DFT results

In3Ga3NPSb4 (Pmm2) by DFT (PBEsol) -> formation energy from the elements 0.00 eV atom⁻¹
Cu2SnCl6 (R3), -1.5% biaxial strain in the (0001) plane by r2SCAN+D3(BJ) -> ε_⊥ (normal to the (0001) plane) 0.760 %
Be2CdZnTe4 (I-4) by DFT (PBEsol) -> Debye temperature Θ_D from the average sound velocity 245.8 K
AgBiF4 (No. 141), (001)-plane biaxial strain: +1.6% by r2SCAN meta-GGA -> lowest Γ-point phonon frequency excluding acoustic modes (imaginary reported as negative) 48.14 1/cm
ScBiSbInO6 (R3), at 2 GPa by HSE06 hybrid DFT -> theoretical electronic band gap 4.27 eV
WTiNb2C4 (No. 25) by SCAN+rVV10 -> density of electronic states g(E) within roughly 0.2 eV on either side of the Fermi level 0.493 states/eV per atom
NaBaHgBi (No. 216) by DFT (PBEsol) -> G_VRH 12.11 GPa, Hill-averaged Young's modulus 31.73 GPa, elastic stiffness constant C11 46.52 GPa, elastic stiffness constant C12 18.42 GPa, elastic stiffness constant C44 10.97 GPa
Ba4BiCl5 (No. 71) by vdW-DF-C09 -> formation energy from the elements -2.43 eV atom⁻¹
HfTiN2O (I4mm), -1.6% biaxial strain in the (110) plane by HSE06 hybrid DFT -> theoretical smallest valence-to-conduction band gap at the same k-point 2.318 eV
MgTi2Mo (P4/mmm) by DFT (PBEsol) -> Debye temperature Θ_D from the average sound velocity 341.8 K
antiperovskite La3AlC by DFT (PBEsol) -> K_0 60 GPa
ordered In0.8Al0.2As (No. 160) by OFR2 (remark: doubtful: the gap is so narrow that the bands may be inverted) -> directionally averaged hole effective mass (harmonic mean) 0.049 mₑ
K2Li4BiAs (No. 25) by r2SCAN meta-GGA -> formation energy from the elements -0.65 eV atom⁻¹
CuRhPt2Al4 (No. 99) by SOGGA11 -> theoretical electronic band gap 0.00 eV
CsCl-type TiRh by HSE06 hybrid DFT -> density of electronic states g(E) within roughly 0.2 eV on either side of the Fermi level 1.116 states/eV per atom, ⟨v_F⟩ 4.266 10⁵ m/s
ordered ZnTe0.5S0.5 (No. 1) by r2SCAN+D3(BJ) -> average nearest-neighbor distance around S (CN = 4) 2.369 Å
GaAlNSb (No. 9) by DFT (PBEsol) -> lowest Γ-point phonon frequency excluding acoustic modes (imaginary reported as negative) 85.39 1/cm
Zn2InGa3O8 (R-3m) by PET-OMAD-S (machine-learned potential) -> lowest Γ-point phonon frequency excluding acoustic modes (imaginary reported as negative) 99.35 1/cm, lattice thermal conductivity at room temperature, averaged over x, y and z 14.52 W/mK, lattice contribution to the thermal conductivity normal to the c axis at room temperature 12.56 W/mK, lattice contribution to the c-axis thermal conductivity at room temperature 18.44 W/mK, orientation-averaged phonon thermal conductivity at room temperature for isotopically pure material 14.70 W/mK
Zr3Cu2 (No. 139) by PET-OMat-S (machine-learned potential) (remark: without LO-TO splitting) -> highest Γ-point phonon frequency 209 1/cm
LiFeF6 (No. 148) by rVV10+U -> net magnetization 0.38 μB per atom
ordered In0.4Ga0.4Al0.2As (No. 119), (001)-plane biaxial strain: -0.8% by PET-OMat-S (machine-learned potential) -> lowest Γ-point phonon frequency excluding acoustic modes (imaginary reported as negative) 45.03 1/cm
MgAgAl (Imma) by HISS -> cell volume per atom 18.3 Å^3/atom
wurtz-kesterite Ag2ZnSiS4 by DD-r2SCANH -> theoretical electronic band gap 3.29 eV [lab value: optical gap = 3.28 eV]
Hf3NbBi2P2 (No. 156), in the Hf3ZrBi2P2 lattice by DFT (PBEsol) (remark: without LO-TO splitting) -> highest Γ-point phonon frequency 393 1/cm